DFT results

Crystal; Symmetry; Functional; Remark; Energy of mixing ΔE_mix (reference states: GeSi2N4 and HfSi2N4, both in space group P21/m) [meV per atom]
HfGeSi4N8; No. 6; PBEsol; doubtful: the cell and its end members may not have kept one structure; 33.19